With PBEsol, we obtain for AgTlTe (Pnma) (remark: without LO-TO splitting) an ω_max(Γ) of 142 1/cm.

Calculations on As1 Ga2 P1 (P3m1) (biaxial ε_∥ = +2.4%, (0001) plane) with MACE-MPA-0+D3(BJ) (machine-learned potential) (remark: without LO-TO splitting) yield an ω_max(Γ) of 329 1/cm.

Calculations on LaScFe4 (F-43m) with SevenNet-0 (machine-learned potential) (remark: without LO-TO splitting) yield an ω_max(Γ) of 199 1/cm.

Calculations on Al1 In1 O6 Sc2 (R3) (pressurized to 2 GPa) with r2SCAN (remark: without LO-TO splitting) yield an ω_max(Γ) of 671 1/cm.

Calculations on Na2HgSn (F-43m) with PET-OMAD-S (machine-learned potential) (remark: without LO-TO splitting) yield an ω_max(Γ) of 175 1/cm.

With PET-OMAD-S (machine-learned potential), we obtain for Ba1 O6 Pb1 Ti2 (P4/mmm) (pressurized to 5 GPa) (remark: without LO-TO splitting) an ω_max(Γ) of 700 1/cm.

Calculations on Ge3 Si1 (R3m) with Tersoff (force field) (remark: without LO-TO splitting) yield an ω_max(Γ) of 427 1/cm.

With PET-OMAD-S+D3(BJ) (machine-learned potential), we obtain for Be3 Cd1 S1 Se3 (R3m) (remark: without LO-TO splitting) an ω_max(Γ) of 547 1/cm.

Calculations on S3 Sb2 (C2/m) (under biaxial strain of +3% in the (001) plane, other dimensions fixed) with PBE+D3(BJ) (remark: without LO-TO splitting) yield an ω_max(Γ) of 315 1/cm.

With r2SCAN, we obtain for MoN (P63/mmc) (remark: without LO-TO splitting) an ω_max(Γ) of 601 1/cm.

With PBE, we obtain for Cd1 Hf2 (I4/mmm) (remark: without LO-TO splitting) an ω_max(Γ) of 143 1/cm.

Calculations on Cs2 O6 S2 Zn1 (R-3m) with PBEsol (remark: without LO-TO splitting) yield an ω_max(Γ) of 920 1/cm.

With MACE-MPA-0 (machine-learned potential), we obtain for Mo1 W1 (Cmmm) (remark: without LO-TO splitting) an ω_max(Γ) of 229 1/cm.

Calculations on Ag1 F4 Y1 (R-3m) with SevenNet-0 (machine-learned potential) (remark: without LO-TO splitting) yield an ω_max(Γ) of 410 1/cm.

With PET-OMat-S (machine-learned potential), we obtain for MgNiSe2 (Cm) (remark: without LO-TO splitting) an ω_max(Γ) of 296 1/cm.

Calculations on Bi1 H6 Li1 (R-3) with AM05 (remark: without LO-TO splitting) yield an ω_max(Γ) of 1442 1/cm.